Simulation summary

Al6 Cd4 O12 S1 in I-43m, neutral He_i defect, simulation box of 46 atoms / MS0 / calculated max. energy gap near EF: 3.397 eV / calculated electronic gap between occupied and empty levels: 3.397 eV